DFT results

rVV10 predicts that a sheet of Mo4ReS8Se2 in Cm (2 layers) has a work function φ of 4.35 eV.

r²SCAN gives a (100)-oriented surface of CrB-type MnB (4.4 Å thick film) a work function φ of 4.29 eV.

r²SCAN gives a (10-11)-oriented surface of rhombohedral Sn4AgRh2 in R-3m (7.3 Å thick film) a work function φ of 4.39 eV.

PBEsol predicts that a (100)-oriented surface of tetragonal MnMgGe in P4/nmm (7.7 Å thick film) has a work function φ of 4.28 eV.

PBEsol gives the (100) surface of BaPtIn3 in P4/nmm (9.6 Å film) a work function φ of 3.65 eV.

r²SCAN gives a (100) film of PdTa8 (~10 Å thick, outermost Ta replaced by V) (remark: doubtful) a work function φ of 3.55 eV.

r2SCAN+rVV10 predicts that the (110) surface of Y3Rh2In in P4/mmm (9.5 Å film) has a work function φ of 3.57 eV.

rVV10 gives a sheet of trigonal RuLi2Br6 in P-31m (1 layer thick) a work function φ of 6.37 eV.